1. amorphous InGaZnO₄ quenched at 3 K/ps, O atom (bonded to 2 In and 2 Zn; 3.80 Å from the defect) at an O vacancy holding two H (charge +2; as one H on metal and a hydroxyl; the missing O was bonded to 2 In, 1 Ga and 1 Zn; nearest metals Ga at 1.9 Å, Zn at 2.1 Å, In at 2.3 Å, In at 2.5 Å and Zn at 3.3 Å): DFT-r2SCAN (remark: not checked against measurements; a learned potential made the glass; without the cell's charged background, about 0.2 eV higher per unit of positive charge; with the core hole its sign may differ) initial-state O 1s core-level binding energy shift relative to the O average in the defect-free film -0.37 eV, initial-state chemical shift of the O 1s XPS binding energy from the same atom's defect-free value 0.22 eV